hybrid DFT (HSE06) gives Na3AlH6(100) (Fm-3m) (terminated by H over 2 Na, from the bulk band edges) an electron affinity of 1.5 eV.

DFT (r2SCAN) gives La2AgF8(110) (C2/m) (terminated by F over Ag, from the bulk band edges) an electron affinity of 6.0 eV.